Calculations on a 2D sheet of LiZnCl₃ with LDA yield an electron affinity of 3.5 eV.
With MS0, we obtain for the (100) surface of NbAsO₅ in P4/n, tetragonal (9.9 Å thick) an electron affinity of 5.1 eV.
Calculations on a carbon dopant on a nitrogen site (site 4 of 4) in InAl₃N₄ in Pm, monoclinic (25% C doping) with r²SCAN yield a lattice constant a of 5.351 Å, a lattice constant b of 3.128 Å, a lattice constant c of 5.695 Å, a mean distance from the doped site to its 4 nearest neighbours of 2.046 Å and a change in volume per atom of 2.841 %.
With HSE06, we obtain for the (001) surface of GeSi2 in Pmna (5.5 Å film, hydrogen-capped) a calculated band gap of 2.7 eV.
Calculations on the (112̄0) surface of V₄ZnGeC₂ in P6̄m2, hexagonal (7.3 Å thick) with HSE06 yield a density of states within about 0.2 eV of the Fermi level of 0.462 states/eV per atom.
Calculations on the (110) surface of Mn₂CoSn in F4̄3m, cubic (6.3 Å thick) with HSE06 (remark: doubtful) yield a work function of 4.1 eV.
Calculations on ZrSHCl in R3m with PET-OMat-S+D3(BJ) (machine-learned potential) (remark: without LO-TO splitting) yield a highest zone-center phonon of 1355 cm⁻¹.
With GGA-PBEsol, we obtain for PbN3Br in Pnma a bulk modulus of 32 GPa.
Calculations on a scandium dopant on a strontium site in BaSr₂S₃ in Immm, orthorhombic (1/10 substitution) with PET-OMAD-S (machine-learned potential) yield a substitution energy of 1.1 eV.
With HSE06, we obtain for TiPdIn in P63/mmc a density of states within about 0.4 eV of the Fermi level of 0.511 states/eV per atom.
Calculations on a germanium dopant on a manganese site in FrRbMnF₅ in Pmmm, orthorhombic (1/4 substitution) with HSE06 yield a calculated widest gap near the Fermi level of 2.332 eV, a calculated gap between filled and empty levels of 2.332 eV, a net spin moment of the cell of 5 μB and a largest spin moment on one atom of 4.374 μB.
With r²SCAN, we obtain for an indium dopant on a cadmium site in K₂CdAsH in P2₁/m, monoclinic (1/8 substitution) a substitution energy of 0.9 eV.